- fluorite-type NiSi₂: PBEsol+DMFT largest long-lived d-shell local moment in the paramagnetic state 0.024 μB, maximum instantaneous local moment of a d shell 0.975 μB
- MnCo3Ga4 (P4/mmm), Ni substituting for Co (8-fold site), 1 in 12: PBEsol+DMFT largest long-lived d-shell local moment in the paramagnetic state 2.369 μB, maximum instantaneous local moment of a d shell 2.851 μB
- tetragonal Mn-Fe-Co compound MnFeCo₂ (I4̄m2, tetragonal), nickel replacing cobalt (site 2 of 2), 25% Ni doping: PBEsol+DMFT largest long-lived d-shell local moment in the paramagnetic state 1.740 μB, maximum instantaneous local moment of a d shell 2.615 μB
- tetragonal Mg-Co compound Mg₄Co (I4/m, tetragonal), neutral cobalt vacancy, simulation box of 60 atoms: PBEsol+DMFT largest long-lived d-shell local moment in the paramagnetic state 0.332 μB, maximum instantaneous local moment of a d shell 1.307 μB
- MnFe2Ge (F-43m): PBEsol+DMFT largest long-lived d-shell local moment in the paramagnetic state 2.213 μB, maximum instantaneous local moment of a d shell 2.513 μB
- Cr-Mn compound Cr₅Mn, film, in (100) orientation,, approx. thickness: 13 Å, orientation: {100} (parent cubic basis), substitution: Ti for outermost Cr: PBEsol+DMFT largest long-lived d-shell local moment in the paramagnetic state 0.299 μB, maximum instantaneous local moment of a d shell 1.957 μB, mass enhancement factor 1.278
- W-Cr compound WCr₂, film, in (001) orientation,, thickness of about 13 Å, with substitution of the outermost Cr by Mo: PBEsol+DMFT largest long-lived d-shell local moment in the paramagnetic state 0.167 μB, maximum instantaneous local moment of a d shell 1.907 μB, mass enhancement factor 1.165
- cubic sodium platinum oxide (NaPt₃O₄) (Pm3̄n, cubic), palladium replacing platinum, substitution level 1/12: PBEsol+DMFT largest long-lived d-shell local moment in the paramagnetic state 0.073 μB, maximum instantaneous local moment of a d shell 0.938 μB